gas-phase dissociative electron attachment e⁻ + Nb(NtBu)(OH) → Nb(NtBu)⁻ + OH by CCSD(T)//ωB97X-D3(BJ) (remark: not checked against measurements; a ground state's spin is unsure; spin-contaminated) => 0 K thermochemical threshold energy 3.84 eV
bare Pt(111), band of the antisymmetric Mo-Cl stretch of Cl bonded to Mo (one mode per cell) at the reacting site after the step MoO2Cl2 → MoOCl2* + O*, 1.1 nm² cell by r2SCAN+rVV10 (remark: such values missed their lab check in r2SCAN+rVV10; the product may have lower forms) => harmonic frequency ω 380 cm-1
ferroelectric LiTaO3 (R3c), interstitial Ag by r2SCAN meta-GGA (remark: a lower state may be missing; the spin is unsure; the guest may have taken a host atom's site) => Ag site-projected magnetic moment inside the PAW augmentation sphere, defect charge +3 0.72 μ_B, Ag site-projected magnetic moment inside the PAW augmentation sphere, defect charge +2 0.44 μ_B
wurtzite GaN, Mg-Fe pair (Mg_Ga–Fe_Ga), charge 0, spin 2, about Cs symmetry, nucleus: Fe with 4 N at 1.85 to 1.93 Å, part of the defect and with the most spin by HSE06 hybrid DFT (remark: transition-metal guests' couplings missed their lab check; the orbital term is left out, and may be large) => isotropic component of the ⁵⁷Fe A tensor -14.3 MHz, ⁵⁷Fe dipolar hyperfine parameter A_dip (A∥ = A_iso + 2A_dip) -1.52 MHz
Cu on the Mo site at the coincidence interface between tetragonal MoSi2(110) and Ta-terminated TaN(0001) in the WC structure, area per solute 0.71 nm², supercell with 4:9 surface cells, rotation angle 0.1°, in-plane strains in TaN of 2.8% and 2.5% by r2SCAN meta-GGA (remark: not checked against measurements; an idealized interface, with no sites tried inside the TaN; the host has moments that may be an artifact; the conductor would break within itself first) => E_seg^FS, substitutional solute from bulk MoSi2 to the MoSi2 fracture surface (negative = bound) -3.02 eV
HfI4/(CH3)3CNH2 thermal ALD of HfN (HfI4 dosed first) on Hf/N-terminated HfN(100), doses: 10 Pa for 2 s then 100 Pa for 10 s, with 5 s purges by a mean-field microkinetic model on rev-vdW-DF2 (worse than guessing on published processes) (remark: this model missed its lab check; the model lacks some of a nitride's states, so a lack of growth may be false; no growth of HfN; that may be false, as this functional puts deposition too far uphill) => net growth per cycle (GPC) of Hf at 100 °C 0.00 atoms/nm², net growth per cycle (GPC) of N at 100 °C 0.00 atoms/nm², net growth per cycle (GPC) of Hf at 200 °C 0.00 atoms/nm², net growth per cycle (GPC) of N at 200 °C 0.00 atoms/nm², net growth per cycle (GPC) of Hf at 300 °C 0.00 atoms/nm², net growth per cycle (GPC) of N at 300 °C 0.00 atoms/nm²
missing oxygen atom in amorphous In-Zn oxide with an In-to-Zn atomic ratio of 1:3, independent structural model 5 with 153 atoms by DD-PBE0 + transition-state theory with r2SCAN prefactors (remark: a learned potential made the glass; not checked against measurements) => lg(D_0 / cm² s⁻¹), charge state +2, Arrhenius fit over 100–400 °C -0.5
hydrogen-passivated Si0.5Ge0.5(100)-2×1 surface with a single H bonded to every dimer atom, etch step (*Ge)(*GeH)(*Si)Si(OH) + H2O(g) + H2O(g) → (*Ge)(*Si)Si(OH)2 + *GeH2 + H2O(g) (H2O breaking the Si-Ge dimer bond, with a second H2O as the proton's relay), reacting Si initially bonded to O (1.66 Å), Si (2.36 Å), Ge (2.40 Å) and Ge (2.46 Å), breaking the 2.46 Å bond, cell area 1.22 nm² by rev-vdW-DF2//r2SCAN+rVV10 (remark: not checked against measurements; one random arrangement of the alloy) => ΔE_ads of the co-adsorbed reactant pair (negative if favorable) -0.86 eV, ΣE(isolated products) − ΣE(isolated reactants) -0.91 eV, final-state energy relative to the separated reactants (products still adsorbed) -1.10 eV, desorption energy of the gas-phase product 0.19 eV
TiB2 (P6/mmm), vacancy-assisted Sn migration, on the Ti sublattice, in a pair with one Ti vacancy by PBEsol on r2SCAN geometries (remark: the same calculation in r2SCAN missed its lab check; may not be converged with the cell's size; an upper bound) => diffusion activation energy at constant vacancy concentration 5.34 eV
α-Al2O3, Mg-Ca pair (Mg_Al–Ca_Al), charge -1, spin 1/2, about C1 symmetry, nucleus: Ca with 6 O at 2.08 to 2.33 Å, part of the defect, 2.12 Å from the atom with the most spin by r2SCAN on HSE06 geometries (remark: the isotropic part lacks core polarization) => ⁴³Ca Fermi contact coupling -12.4 MHz, anisotropic ⁴³Ca hyperfine constant b (A∥ = a + 2b) -4.53 MHz
amorphous InZnO_x (In/Zn = 1/5), O atom (of a hydroxyl; neighbours Zn at 2.01 Å (which has 4 O), Zn at 2.14 Å (4 O), In at 2.49 Å (6 O); H at 0.976 Å; 0.98 Å from the defect) at interstitial H (charge +1; as a hydroxyl; nearest metals Zn at 2.4 Å, Zn at 2.4 Å, Zn at 2.6 Å, Zn at 2.6 Å and In at 2.7 Å), spectrum broadened by 1 eV, photon energies calibrated using the experimental ZnO peak by r2SCAN with a full core hole (remark: not checked against measurements; a learned potential made the glass) => peak absorption cross section at the oxygen K edge (1st peak out of 2) 1.64 Mb, oxygen K-edge photoabsorption cross section at peak 2 of 2 0.41 Mb
Ge(100) 2×1 with both atoms of every dimer bearing one Br, etch step (*Ge)2GeBr2 + Br(g) → (*Ge)GeBr3 + *Ge• (Br• breaking the Ge-Ge back bond; once the site has reacted with 1 Br2), lateral cell area of 1.28 nm² by HSE06-D3(BJ)//r2SCAN+rVV10 (remark: this method missed its lab check on barriers; includes the strain of a crowded layer; its electronic state is in doubt; one ligand starts as a bridge to another atom; other bonds change too; semilocal DFT tends to lower or remove radicals' barriers) => forward activation barrier starting from the adsorbed reactant 0.41 eV, reverse barrier height referenced to an intermediate 1.42 eV, overall barrier height, max(E_j − E_i) for state j after state i 0.81 eV
4H-SiC (P63mc), F-As pair (F_C–As_Si), 4H polytype, charge +1, spin 1/2, on the hexagonal site of Si and the quasi-cubic site of C, about C1 symmetry, nucleus: Si with 3 C at 1.86 to 1.88 Å, with the most spin by PBEsol on HSE06 geometries => N↑ − N↓ in the atom's Voronoi cell 0.345 electrons
amorphous multicomponent oxide with In, Ga and Zn cations in a mole ratio of 4:1:1, O atom (bonded to 3 In and 1 Zn at 1.93 to 2.29 Å), quenched, defect-free, sample ID 6 by r2SCAN with semicore states (remark: such values missed their lab check; a learned potential made the glass) => NQCC C_Q for ¹⁷O -2.23 MHz
[Cr(C2H8N2)(OH)(H2O)3]²⁺(aq), octahedral, quartet, ligand bound by 2 amine N; ligand, in any protonation state: ethylenediamine by B3LYP-D4/C-PCM with no outer waters => Cr–N(amine) distance 2.068 Å, Cr–OH bond length 1.869 Å, min. Cr–water bond length 2.057 Å, largest Cr–O_w bond distance 2.089 Å
Ga on Hf's site near the interface of amorphous HfO2 on amorphous In3GaZn2O8, 1.2 Å into the amorphous HfO2 from interface 2, at a site bonded to 6 O, Fermi level at the VBM of amorphous In3GaZn2O8, against α-Ga and hcp Hf by HSE06 hybrid DFT (remark: one site in one model; a hybrid's energy for a metal is a doubtful reference; not checked against measurements) => defect formation energy in charge state +1 4.92 eV, defect formation energy in charge state 0 7.05 eV, defect formation energy in charge state -1 8.31 eV